Simulation summary

When MgSn2O5 (Cmcm) is calculated with r²SCAN, the hole effective mass in the heaviest direction is 16.27 m₀, the splitting between the top two valence bands at the VBM is 0.35 eV, the smallest separation ΔE_min to the next band for near-edge hole states is 0.14 eV and the energy separation between the VBM and the opposite-spin valence band edge is 0.00 eV.

We ran r²SCAN on In₆Se₇ (P2₁/m, #11) and found that its hole effective mass in the heaviest direction is 0.78 m₀, its splitting between the top two valence bands at the VBM is 0.73 eV, its smallest separation ΔE_min to the next band for near-edge hole states is 0.45 eV and its energy separation between the VBM and the opposite-spin valence band edge is 0.00 eV.

When Al₂MgSe₄ (R3̄m, #166) is calculated with r²SCAN+rVV10 (remark: or more), the hole effective mass in the heaviest direction is 50 m₀.

We ran r²SCAN on CaTb2S4 (I-42d) and found that its hole effective mass in the heaviest direction is 5.51 m₀, its splitting between the top two valence bands at the VBM is 0.00 eV, its smallest separation ΔE_min to the next band for near-edge hole states is 0.00 eV and its energy separation between the VBM and the opposite-spin valence band edge is 0.00 eV.

We ran r²SCAN+rVV10 on Al₅As₃S₃ (Pmm2, #25) (remark: or more) and found that its hole effective mass in the heaviest direction is 50 m₀.

We ran r²SCAN+rVV10 on In₅KS₈ (Cm, #8) and found that its hole effective mass in the heaviest direction is 4.45 m₀, its splitting between the top two valence bands at the VBM is 0.26 eV, its smallest separation ΔE_min to the next band for near-edge hole states is 0.10 eV and its energy separation between the VBM and the opposite-spin valence band edge is 0.00 eV.

When K2TeO3 (P-3) is calculated with r²SCAN, the hole effective mass in the heaviest direction is 5.58 m₀, the splitting between the top two valence bands at the VBM is 0.44 eV, the smallest separation ΔE_min to the next band for near-edge hole states is 0.25 eV and the energy separation between the VBM and the opposite-spin valence band edge is 0.00 eV.

We ran r²SCAN on chalcopyrite As₂MgSn and found that its hole effective mass in the heaviest direction is 0.56 m₀, its splitting between the top two valence bands at the VBM is 0.09 eV, its smallest separation ΔE_min to the next band for near-edge hole states is 0.02 eV and its energy separation between the VBM and the opposite-spin valence band edge is 0.00 eV.

When benjaminite (Ag₃Bi₇S₁₂) is calculated with r²SCAN+rVV10, the hole effective mass in the heaviest direction is 0.89 m₀, the splitting between the top two valence bands at the VBM is 0.40 eV, the smallest separation ΔE_min to the next band for near-edge hole states is 0.24 eV and the energy separation between the VBM and the opposite-spin valence band edge is 0.00 eV.

We ran r²SCAN+rVV10 on AgZnInSe3 (Cm) and found that its hole effective mass in the heaviest direction is 22.91 m₀, its splitting between the top two valence bands at the VBM is 1.45 eV, its smallest separation ΔE_min to the next band for near-edge hole states is 0.37 eV and its energy separation between the VBM and the opposite-spin valence band edge is 0.00 eV.

When BaTe3 (P-421m) is calculated with r²SCAN, the hole effective mass in the heaviest direction is 1.55 m₀, the splitting between the top two valence bands at the VBM is 0.39 eV, the smallest separation ΔE_min to the next band for near-edge hole states is 0.00 eV and the energy separation between the VBM and the opposite-spin valence band edge is 0.00 eV.

We ran r²SCAN on AsCd₂P₃Si₂ (C2, #5) and found that its hole effective mass in the heaviest direction is 0.78 m₀, its splitting between the top two valence bands at the VBM is 0.27 eV, its smallest separation ΔE_min to the next band for near-edge hole states is 0.22 eV and its energy separation between the VBM and the opposite-spin valence band edge is 0.00 eV.